Computed values

r²SCAN gives CoWSi (P4122, #91) a shear elastic modulus of 159 GPa and an E of 403 GPa.
r²SCAN predicts that Mo2VC2 (Cmc21, #36) has a shear elastic modulus of 160 GPa and an E of 403 GPa.
r²SCAN gives HgCeF6 (P21/m, #11) (spin-paired calculation) a shear elastic modulus of 26.4 GPa and an E of 70.3 GPa.
r²SCAN predicts that Zn4Ti2O (P-3m1, #164) has a shear elastic modulus of 56 GPa and an E of 146 GPa.
r²SCAN predicts that L12 Ni3Ge (Pm-3m, #221) has a shear elastic modulus of 98.5 GPa and an E of 256 GPa.
PBE predicts that Nd3B2N4 (Immm, #71) has a shear elastic modulus of 88.6 GPa and an E of 221 GPa.
r²SCAN+U gives V3K2O8 (P4bm, #100) a shear elastic modulus of 19 GPa and an E of 50 GPa.
PBE gives Ni6Si2B (P-62m, #189) a shear elastic modulus of 77 GPa and an E of 206 GPa.
r²SCAN gives Sn4RuSr (I4/mcm, #140) a shear elastic modulus of 33 GPa and an E of 81 GPa.
r²SCAN+rVV10 predicts that CrDyB4 (Pbam, #55) has a shear elastic modulus of 218 GPa and an E of 486 GPa.
PBE gives RuSm (Pnma, #62) a shear elastic modulus of 26.7 GPa and an E of 72 GPa.
r²SCAN gives Cu2ZrMg (P4/mmm, #123) (spin-paired calculation) a shear elastic modulus of 45 GPa and an E of 119 GPa.
r²SCAN gives VCoP2 (P-3m1) a shear elastic modulus of 93.1 GPa and an E of 229 GPa.
PBE gives Sc3FeC4 (Immm) a shear elastic modulus of 122 GPa and an E of 298 GPa.
r²SCAN+rVV10 gives AlPt2LiO6 (C2/m, #12) a shear elastic modulus of 49 GPa and an E of 122 GPa.
r²SCAN+U predicts that AlU3O12H6 (R-3, #148) has a shear elastic modulus of 39.3 GPa and an E of 91 GPa.
r²SCAN gives Ga4SiS4 (I-4, #82) a shear elastic modulus of 32 GPa and an E of 78 GPa.
r²SCAN predicts that alpha-ThC2 (C2/c) has a shear elastic modulus of 51 GPa and an E of 135 GPa.
r²SCAN+rVV10 gives SnP2O6Cl2 (P-3) a shear elastic modulus of 14 GPa and an E of 32 GPa.
r²SCAN gives ZnPtLa (Pnma, #62) a shear elastic modulus of 19 GPa and an E of 53 GPa.
r²SCAN gives WOs8Pd (Amm2) a shear elastic modulus of 221 GPa and an E of 558 GPa.
r²SCAN gives NiNbB (Cmcm, #63) a shear elastic modulus of 149 GPa and an E of 374 GPa.
r²SCAN predicts that InVRu2 (Fm-3m, #225) has a shear elastic modulus of 101 GPa and an E of 265 GPa.
r²SCAN predicts that Rh6ZrSi4 (P-6m2, #187) has a shear elastic modulus of 96 GPa and an E of 254 GPa.
r²SCAN+rVV10 gives Bi2PtK2 (Cmcm, #63) a shear elastic modulus of 10 GPa and an E of 25.5 GPa.
r²SCAN+U predicts that Ir3CoPr4O14 (R-3m, #166) has a shear elastic modulus of 73 GPa and an E of 192 GPa.
r²SCAN gives Ir2SrAs2 (I4/mmm, #139) (spin-paired calculation) a shear elastic modulus of 30 GPa and an E of 82 GPa.
r²SCAN predicts that RhZr (Cmcm, #63) has a shear elastic modulus of 33 GPa and an E of 92 GPa.
r²SCAN gives Ag3Ti4Zr2 (I4/mmm, #139) a shear elastic modulus of 45 GPa and an E of 119 GPa.
r²SCAN predicts that IrInS (Pmn21, #31) has a shear elastic modulus of 65.4 GPa and an E of 166 GPa.
r²SCAN gives PdTiP8 (P-31c, #163) a shear elastic modulus of 81.6 GPa and an E of 189 GPa.
PBE predicts that Zr2MoRe3 (P63/mmc) has a shear elastic modulus of 57.1 GPa and an E of 158 GPa.